Formula; Symmetry; Case; Theory; Result; experiment
wolframite-type zinc tungstate; -; +3% shear deformation between [100] and [010]; DFT-PBEsol; average electron effective mass 1.38 mₑ; -
rhombohedral germanium selenide; R3m, #160; -; DFT (r2SCAN); computed band gap Eg 0.54 eV; GeSe (Pnma): band gap = 1.08 eV (indirect)
BaNi2PAs; I4mm; +1% biaxial strain in the (001) plane; DFT-PBEsol; "E(ε) − E(0) 0.946 meV atom⁻¹; avg. in-plane stress (+ = tension) 0.944 GPa"; -
Pt2Ti2SiGe; P-4m2, #115; -; DFT-PBE; min. optical phonon freq. at Γ (imag. as negative) 110.7 cm-1; -